Calculated properties

formula, case, theory, remark, "E_bind of S (isolated-atom reference, positive = stable against loss of the atom), same charge +1 with and without the atom [eV]", "E_bind of S (isolated-atom reference, positive = stable against loss of the atom), same charge -1 with and without the atom [eV]", "S binding energy with EF at the valence band edge of a-Si3N4 (free-atom reference, positive = bound) [eV]", "energy required to remove the S atom to a free atom, with the Fermi level at midgap of amorphous Si3N4 [eV]", binding energy with respect to atomic S (positive = exothermic binding) at EF = EC of amorphous Si3N4 [eV]
"Si dangling bond with N_3 back-bonding and an added S, near the SiO2-on-Si3N4 interface", "a-Si3N4 side of interface 1, d = 6.8 Å", r2SCAN, "one site in one model; the site was built around H, so may be tight; a lower structure may be missing; the passivant also bonds to other atoms; not checked against measurements", 2.34, 4.79, 2.34, 2.73, 7.17